First-principles data

1. Ga6As3P2Sb (#8), uniaxial strain ε = +1% along [001]: DFT-HSE06 energy at which optical absorption first reaches 10 per micrometre 1.906 eV, reflectance at 589 nm 40.33 %, index of refraction n for 589 nm light 4.367, optical extinction coefficient at a wavelength of 589 nm 0.685, index of refraction n for 193 nm light 1.402, optical extinction coefficient at a wavelength of 193 nm 2.796
2. Mg2PN3 (Cmc21), +1.5% uniaxial strain along [001], other dimensions held: DFT-HSE06 energy at which optical absorption first reaches 10 per micrometre 6.387 eV, reflectance at 589 nm 10.26 %, index of refraction n for 589 nm light 1.942, optical extinction coefficient at a wavelength of 589 nm 0.000, index of refraction n for 193 nm light 2.532, optical extinction coefficient at a wavelength of 193 nm 0.162
3. Rb3IrH6 (#225), at 3 GPa: AK13 energy at which optical absorption first reaches 10 per micrometre 6.391 eV, reflectance at 589 nm 7.335 %, index of refraction n for 589 nm light 1.743, optical extinction coefficient at a wavelength of 589 nm 0.000, index of refraction n for 193 nm light 2.961, optical extinction coefficient at a wavelength of 193 nm 0.188
4. SrTa2O6 (#123), (001) biaxial strain, ε = -1%: DFT-HSE06 energy at which optical absorption first reaches 10 per micrometre 4.938 eV, reflectance at 589 nm 12.02 %, index of refraction n for 589 nm light 2.061, optical extinction coefficient at a wavelength of 589 nm 0.000, index of refraction n for 193 nm light 2.473, optical extinction coefficient at a wavelength of 193 nm 0.987
5. K2PbSnGeS4 (#8), cell parameters taken from K2PbSnGeSe4: DFT-HSE06 energy at which optical absorption first reaches 10 per micrometre 1.978 eV, reflectance at 589 nm 29.39 %, index of refraction n for 589 nm light 3.186, optical extinction coefficient at a wavelength of 589 nm 0.725, index of refraction n for 193 nm light 1.287, optical extinction coefficient at a wavelength of 193 nm 2.010
6. wolframite-type NiMoO4: DFT-HSE06 energy at which optical absorption first reaches 10 per micrometre 3.735 eV, reflectance at 589 nm 19.92 %, index of refraction n for 589 nm light 2.612, optical extinction coefficient at a wavelength of 589 nm 0.000, index of refraction n for 193 nm light 2.093, optical extinction coefficient at a wavelength of 193 nm 1.471
7. TeO2 (#135): HSE06+D3(BJ) energy at which optical absorption first reaches 10 per micrometre 4.899 eV, reflectance at 589 nm 12.80 %, index of refraction n for 589 nm light 2.114, optical extinction coefficient at a wavelength of 589 nm 0.000, index of refraction n for 193 nm light 2.488, optical extinction coefficient at a wavelength of 193 nm 1.436; vs lab value: TeO2 (P41212): refractive index 2.26 (at 633 nm)
8. SO3 (#14), under +2.25% shear between [001] and [010]: r2SCAN+D3(BJ) energy at which optical absorption first reaches 10 per micrometre 7.174 eV, reflectance at 589 nm 6.659 %, index of refraction n for 589 nm light 1.696, optical extinction coefficient at a wavelength of 589 nm 0.000, index of refraction n for 193 nm light 2.011, optical extinction coefficient at a wavelength of 193 nm 0.001
9. Li9NS3 (Pm-3m): LAK energy at which optical absorption first reaches 10 per micrometre 4.825 eV, reflectance at 589 nm 12.12 %, index of refraction n for 589 nm light 2.068, optical extinction coefficient at a wavelength of 589 nm 0.000, index of refraction n for 193 nm light 3.121, optical extinction coefficient at a wavelength of 193 nm 1.022
10. MgAl2O4 spinel, uniaxial strain ε = -0.75% along [111]: DSH (remark: doubtful: the k-mesh, or the interpolation on it, may be too coarse) energy at which optical absorption first reaches 10 per micrometre 9.237 eV
11. ordered W0.75Mo0.25O3 (#107), uniaxially strained by +2.4% along [100], zero transverse strain: evGW0@r2SCAN energy at which optical absorption first reaches 10 per micrometre 2.329 eV, reflectance at 589 nm 25.12 %, index of refraction n for 589 nm light 2.998, index of refraction n for 193 nm light 1.252, optical extinction coefficient at a wavelength of 193 nm 1.210
12. BaSrBi2O6 (#8): DFT-HSE06 energy at which optical absorption first reaches 10 per micrometre 1.797 eV, reflectance at 589 nm 48.00 %, index of refraction n for 589 nm light 2.643, optical extinction coefficient at a wavelength of 589 nm 2.657, index of refraction n for 193 nm light 2.219, optical extinction coefficient at a wavelength of 193 nm 0.900
13. Y2ZnSnO6 (C2/m): TASK energy at which optical absorption first reaches 10 per micrometre 5.918 eV, reflectance at 589 nm 9.675 %, index of refraction n for 589 nm light 1.903, optical extinction coefficient at a wavelength of 589 nm 0.000, index of refraction n for 193 nm light 2.419, optical extinction coefficient at a wavelength of 193 nm 0.292
14. Ca2Si3O8 (#12), (001) biaxial strain, ε = +1%: DFT-HSE06 energy at which optical absorption first reaches 10 per micrometre 7.990 eV, reflectance at 589 nm 6.668 %, index of refraction n for 589 nm light 1.696, optical extinction coefficient at a wavelength of 589 nm 0.000, index of refraction n for 193 nm light 1.875, optical extinction coefficient at a wavelength of 193 nm 0.001
15. thortveitite-type Mg2As2O7: DFT-HSE06 energy at which optical absorption first reaches 10 per micrometre 6.553 eV, reflectance at 589 nm 6.717 %, index of refraction n for 589 nm light 1.700, optical extinction coefficient at a wavelength of 589 nm 0.000, index of refraction n for 193 nm light 2.027, optical extinction coefficient at a wavelength of 193 nm 0.128
16. SrBi2O6 (#162): GW (G₀W₀@r2SCAN) energy at which optical absorption first reaches 10 per micrometre 3.725 eV, reflectance at 589 nm 11.78 %, index of refraction n for 589 nm light 2.045, optical extinction coefficient at a wavelength of 589 nm 0.000, index of refraction n for 193 nm light 2.078, optical extinction coefficient at a wavelength of 193 nm 0.531
17. BaLaBiZrO6 (#146): DFT-r2SCAN energy at which optical absorption first reaches 10 per micrometre 4.235 eV, reflectance at 589 nm 14.51 %, index of refraction n for 589 nm light 2.231, optical extinction coefficient at a wavelength of 589 nm 0.000, index of refraction n for 193 nm light 2.382, optical extinction coefficient at a wavelength of 193 nm 1.596
18. ScAlO3 perovskite (#62): DFT-HSE06 energy at which optical absorption first reaches 10 per micrometre 7.068 eV, reflectance at 589 nm 10.24 %, index of refraction n for 589 nm light 1.941, optical extinction coefficient at a wavelength of 589 nm 0.000, index of refraction n for 193 nm light 2.408, optical extinction coefficient at a wavelength of 193 nm 0.000
19. BiNbO4 (C2/c): DFT-HSE06 energy at which optical absorption first reaches 10 per micrometre 3.931 eV, reflectance at 589 nm 18.11 %, index of refraction n for 589 nm light 2.482, optical extinction coefficient at a wavelength of 589 nm 0.000, index of refraction n for 193 nm light 2.630, optical extinction coefficient at a wavelength of 193 nm 1.358
20. SrCuSeF (#129), +1.5% biaxial (001) strain at constant perpendicular cell length: RS-DDH energy at which optical absorption first reaches 10 per micrometre 3.530 eV, reflectance at 589 nm 17.09 %, index of refraction n for 589 nm light 2.410, optical extinction coefficient at a wavelength of 589 nm 0.000, index of refraction n for 193 nm light 2.035, optical extinction coefficient at a wavelength of 193 nm 1.206
21. Cu2InAlSSe3 (#1): DFT-r2SCAN energy at which optical absorption first reaches 10 per micrometre 2.003 eV, reflectance at 589 nm 30.25 %, index of refraction n for 589 nm light 3.301, optical extinction coefficient at a wavelength of 589 nm 0.655, index of refraction n for 193 nm light 2.465, optical extinction coefficient at a wavelength of 193 nm 1.739
22. AgYF4 (P4/mmm): LAK energy at which optical absorption first reaches 10 per micrometre 6.133 eV, reflectance at 589 nm 5.317 %, index of refraction n for 589 nm light 1.599, optical extinction coefficient at a wavelength of 589 nm 0.000, index of refraction n for 193 nm light 1.801, optical extinction coefficient at a wavelength of 193 nm 0.262
23. RbAs4N3O6 (#191), cell parameters taken from KAs4N3O6: SOGGA energy at which optical absorption first reaches 10 per micrometre 3.869 eV, reflectance at 589 nm 13.27 %, index of refraction n for 589 nm light 2.146, optical extinction coefficient at a wavelength of 589 nm 0.000, index of refraction n for 193 nm light 2.113, optical extinction coefficient at a wavelength of 193 nm 1.384
24. CsIBr6 (#148): DD-r2SCANH energy at which optical absorption first reaches 10 per micrometre 3.466 eV, reflectance at 589 nm 17.45 %, index of refraction n for 589 nm light 2.435, optical extinction coefficient at a wavelength of 589 nm 0.000, index of refraction n for 193 nm light 0.001, optical extinction coefficient at a wavelength of 193 nm 0.879
25. Cs2MnF6 (#164): DFT-PBEsol energy at which optical absorption first reaches 10 per micrometre 4.085 eV, reflectance at 589 nm 8.116 %, index of refraction n for 589 nm light 1.797, optical extinction coefficient at a wavelength of 589 nm 0.000, index of refraction n for 193 nm light 0.779, optical extinction coefficient at a wavelength of 193 nm 0.066
26. AgBC4N4 (#215), (001) biaxial strain, ε = -0.8%: DFT-HSE06 energy at which optical absorption first reaches 10 per micrometre 6.111 eV, reflectance at 589 nm 4.657 %, index of refraction n for 589 nm light 1.550, optical extinction coefficient at a wavelength of 589 nm 0.000, index of refraction n for 193 nm light 1.886, optical extinction coefficient at a wavelength of 193 nm 0.465
27. MgLa2ZrO6 (R-3): DFT-r2SCAN energy at which optical absorption first reaches 10 per micrometre 5.187 eV, reflectance at 589 nm 13.60 %, index of refraction n for 589 nm light 2.168, optical extinction coefficient at a wavelength of 589 nm 0.000, index of refraction n for 193 nm light 2.431, optical extinction coefficient at a wavelength of 193 nm 1.043
28. CN6O (#62), at 1 GPa: rev-vdW-DF2 energy at which optical absorption first reaches 10 per micrometre 3.560 eV, reflectance at 589 nm 13.50 %, index of refraction n for 589 nm light 2.162, optical extinction coefficient at a wavelength of 589 nm 0.000, index of refraction n for 193 nm light 1.357, optical extinction coefficient at a wavelength of 193 nm 1.748
29. orthorhombic GeS (#62): PBE0-1/3 energy at which optical absorption first reaches 10 per micrometre 3.784 eV, reflectance at 589 nm 25.72 %, index of refraction n for 589 nm light 3.058, index of refraction n for 193 nm light 3.295, optical extinction coefficient at a wavelength of 193 nm 2.768; vs lab value: refractive index 3.48 (at 589 nm)
30. HgCN2 (#14), (001) biaxial strain, ε = -0.5%: DD-r2SCANH energy at which optical absorption first reaches 10 per micrometre 4.643 eV, reflectance at 589 nm 12.74 %, index of refraction n for 589 nm light 2.110, optical extinction coefficient at a wavelength of 589 nm 0.000, index of refraction n for 193 nm light 2.111, optical extinction coefficient at a wavelength of 193 nm 1.085
31. Ag3P11 (#8), (100) biaxial strain, ε = +1%: DFT-HSE06 energy at which optical absorption first reaches 10 per micrometre 2.400 eV, reflectance at 589 nm 33.90 %, index of refraction n for 589 nm light 3.783, optical extinction coefficient at a wavelength of 589 nm 0.118, index of refraction n for 193 nm light 1.939, optical extinction coefficient at a wavelength of 193 nm 2.266
32. ZnCdVN3 (#8): DFT-r2SCAN energy at which optical absorption first reaches 10 per micrometre 2.273 eV, reflectance at 589 nm 32.12 %, index of refraction n for 589 nm light 3.599, optical extinction coefficient at a wavelength of 589 nm 0.239, index of refraction n for 193 nm light 1.768, optical extinction coefficient at a wavelength of 193 nm 1.843